{"formula": "amorphous phase of In-Ga-Zn-O with 1:2:1 cation stoichiometry", "case": "Ga atom (bonded to 4 O at 1.83 to 1.88 Å) (the lower in coupling of 2 such), defect-free, quenched sample 4", "xc": "r²SCAN with semicore states", "remark": "such values missed their lab check; a learned potential made the glass", "quadrupole interaction constant C_Q of the ⁷¹Ga nucleus [MHz]": 12.6}
{"formula": "Ru₂LaSi₂", "sg": "I4/mmm", "case": "r2SCAN structure", "xc": "r2SCAN", "ballistic conductance per unit area across the (001) plane [×10¹⁵ S/m²]": 0.611, "ballistic conductance per unit area across the (100) plane [×10¹⁵ S/m²]": 0.347, "ballistic conductance per unit area across the (110) plane [×10¹⁵ S/m²]": 0.365, "ballistic conductance per unit area across the (101) plane [×10¹⁵ S/m²]": 0.401, "ballistic conductance per unit area across the (111) plane [×10¹⁵ S/m²]": 0.370}
{"formula": "wurtzite AlN with 16.7% Mg and 8.33% Ta on the cation sublattice", "case": "stress-free, one quasi-random Al36Mg8Ta4N48 cell, lowest unconstrained path found for polarization reversal in 48 formula units", "xc": "PBEsol", "remark": "not checked against measurements", "energy barrier for polarization reversal [meV per formula unit]": 78.4}
{"formula": "Ru(CH₃C(CH)C(CH₂)CH₃)(CO)₃* → Ru(CO)₃* + CH₃C(CH)C(CH₂)CH₃* on Ru(101̄1)", "xc": "r²SCAN+rVV10//rev-vdW-DF2", "remark": "the same calculation in rev-vdW-DF2 missed its lab check", "activation energy (Ea) relative to the adsorbed reactant state [eV]": 0.19}